Simulation summary

When Al1 Hf1 Pt1 Rh1 (space group No. 119) is calculated with GGA-PBEsol, the density of states within about 0.4 eV of the Fermi level is 0.328 states/eV per atom.
When Ba2 Mg17 (space group No. 166) is calculated with PBEsol+D3(BJ), the density of states within about 0.4 eV of the Fermi level is 0.512 states/eV per atom.
We ran optB86b-vdW on Al3 La3 Pd1 Si2 (space group No. 157) and found that its density of states within about 0.4 eV of the Fermi level is 0.498 states/eV per atom.
We ran HSE on La_Ta in Mo1 N1 Ta1 (space group No. 129) (12.5% La substitution) and found that its density of states within about 0.4 eV of the Fermi level is 0.203 states/eV per atom.
When neutral V_Pt (next to 6 Te) in Pt1 Se1 Te1 (space group No. 164) (36-atom simulation cell) is calculated with HSE06+D3(BJ), the density of states within about 0.4 eV of the Fermi level is 0.307 states/eV per atom.
We ran HSE on neutral Co_i in Co2 Ga3 Sr1 (space group No. 63) (24-atom simulation cell) and found that its density of states within about 0.4 eV of the Fermi level is 0.219 states/eV per atom, its spin polarisation near the Fermi level is 8.22 %, its net spin moment of the cell is 14.55 μB and its largest spin moment on one atom is 1.866 μB.
When Hf1 Se3 Te3 Zr2 (space group No. 8) is calculated with r2SCAN+D3(BJ), the density of states within about 0.4 eV of the Fermi level is 0.190 states/eV per atom.
We ran HSE12s on Ir_Co in Al1 Co1 Cu1 Ta1 (space group No. 99) (substituted fraction x = 1/8) and found that its density of states within about 0.4 eV of the Fermi level is 0.400 states/eV per atom.
We ran rev-vdW-DF2 on a neutral Zr vacancy in Zr2ZnN (space group P63/mmc) (32-atom cell) and found that its density of states within about 0.4 eV of the Fermi level is 0.547 states/eV per atom.
We ran r²SCAN on As1 P1 Sb1 Y3 (space group No. 12) and found that its density of states within about 0.4 eV of the Fermi level is 0.117 states/eV per atom and its energy of mixing from Y3PSb2 and Y3PAs2 in the P-3m1 structure is 24.18 meV/atom.
When Cu1 La1 Pd1 Sb2 (space group No. 67) is calculated with r²SCAN, the density of states within about 0.4 eV of the Fermi level is 0.395 states/eV per atom.
We ran HSE on a neutral N interstitial in LaPt4Zn (space group F-43m) (24-atom cell) and found that its density of states within about 0.4 eV of the Fermi level is 0.327 states/eV per atom.
When Ca4 Sc1 Te8 Y3 (space group No. 166) is calculated with r²SCAN, the density of states within about 0.4 eV of the Fermi level is 0.481 states/eV per atom.
When Cl_P (next to 6 Cr and 3 Nb) in Cr1 Nb1 P1 (space group No. 157) (substituted fraction x = 1/9) is calculated with HSE, the density of states within about 0.4 eV of the Fermi level is 0.471 states/eV per atom, the spin polarisation near the Fermi level is 1.29 %, the net spin moment of the cell is 18.64 μB and the largest spin moment on one atom is 3.064 μB.
When C1 Sn1 (space group No. 12) is calculated with SG4, the density of states within about 0.4 eV of the Fermi level is 0.279 states/eV per atom.
We ran r²SCAN on Ba2 Bi3 O2 Sr4 (space group No. 139) and found that its density of states within about 0.4 eV of the Fermi level is 0.567 states/eV per atom.